Simulation summary

crystal  symmetry  theory  result
C8H14N4O4S2Zn  C2/c  r²SCAN+rVV10  average net Bader charge per Zn atom 1.14 e; average net Bader charge per C atom 0.77 e; average net Bader charge per O atom -1.26 e; average net Bader charge per N atom -1.31 e; average net Bader charge per H atom 0.25 e; average net Bader charge per S atom -0.23 e
GdPdBi  F-43m  r²SCAN+rVV10  average net Bader charge per Gd atom 1.58 e; average net Bader charge per Pd atom -1.00 e; average net Bader charge per Bi atom -0.58 e
LaY3Co8  R3m  r²SCAN  average net Bader charge per La atom 1.02 e; average net Bader charge per Y atom 1.47 e; average net Bader charge per Co atom -0.68 e
Cr₂Se₂BrCl  No. 25  r²SCAN+rVV10  average net Bader charge per Cr atom 1.36 e; average net Bader charge per Se atom -0.78 e; average net Bader charge per Br atom -0.53 e; average net Bader charge per Cl atom -0.62 e
Tl3Ce2YSe6  C2/m  r²SCAN+rVV10  average net Bader charge per Tl atom 0.56 e; average net Bader charge per Ce atom 1.79 e; average net Bader charge per Y atom 1.95 e; average net Bader charge per Se atom -1.20 e
Pd₆CuIn₃  No. 11  r²SCAN  average net Bader charge per Pd atom -0.39 e; average net Bader charge per Cu atom 0.18 e; average net Bader charge per In atom 0.73 e
RaTiGe₃O₉  No. 188  r²SCAN  average net Bader charge per Ra atom 1.75 e; average net Bader charge per Ti atom 2.44 e; average net Bader charge per Ge atom 2.50 e; average net Bader charge per O atom -1.30 e
Co₃RuGa₄  No. 47  r²SCAN  average net Bader charge per Co atom -0.28 e; average net Bader charge per Ru atom -0.73 e; average net Bader charge per Ga atom 0.39 e